Computed values

SrSnO3 (space group C2221), N substituting for O (site 1 of 4), 1 in 24 by SevenNet-l3i5 (machine-learned potential) -> energy of substitution 4.64 eV
NaCl-type CdS, point defect Sr_Cd, on 1 of 16 sublattice sites by DFT (PBEsol) -> energy of substitution -3.09 eV